1. HfO2 (space group Pca21), C on O's site next to Ti on Hf's site, charge +1, spin 1/2, on the O site with 3 Hf at a mean 2.10 Å, about C1 symmetry, nucleus: O with 1 C at 1.41 Å, 2 Hf at 2.18 to 2.42 Å and 1 Ti at 2.20 Å, 1.41 Å from the atom with the most spin: r²SCAN on HSE06 geometries (remark: this charge is never the stable one; the electron may be partly the host's own; in a test radical the isotropic part was over 25% off the all-electron value) a<sub>iso</sub>(¹⁷O) -19.7 MHz, ¹⁷O dipolar hyperfine coupling T (A∥ = a<sub>iso</sub> + 2T) -13.2 MHz
2. α-cristobalite SiO2(101) with 4.9 single silanols per nm², band of the O-C stretch of CH3 bonded to O (mixed with the Hf-O stretch of O bonded to C and Hf; the highest in wavenumber of 3 such; one mode per cell) at the reacting site before the step O-Hf(OMe)3* + H2O → O-Hf(OH)(OMe)2* + MeOH (earlier: Hf(OMe)4 monomer binds at O-H and loses OMe as MeOH), 1.6 nm² cell: r²SCAN+rVV10 mean bond distance of the stretching bonds 1.398 Å, bond-parallel Cartesian force constant k<sub>∥</sub> between the two bonded atoms 23.3 eV/Å², proportion of the band due to the named motion 76 %